First-principles data

orthorhombic WRu$_{3}$O$_{8}$ (Immm)
functional: optB88-vdW
density of states within about 0.4 eV of the Fermi level: 0.490 states/eV per atom